DFT results

Task: estimate the LAK on r2SCAN geometries result for a Zn atom (neighbours O at 1.98, 2.00, 2.01 and 2.09 Å; H at 1.81 Å; nearest metal Zn at 2.78 Å; 1.81 Å from the defect) at interstitial H (charge 0; as H on metal; nearest metals Zn at 1.8 Å, Zn at 1.9 Å, In at 2.5 Å, Ga at 2.8 Å and Zn at 3.4 Å) in melt-quenched amorphous InGaZnO4 (quench rate 3 K/ps) (remark: a learned potential made the glass; the structure isn't a minimum in HSE06; this form is never the stable one in HSE06).
Answer: atomic s spin population ρ_s in the PAW sphere -0.009 electrons, p contribution to the atom's net spin in its projector augmented-wave (PAW) sphere -0.003 electrons and spin-up minus spin-down d occupation in the atom's PAW sphere 0.078 electrons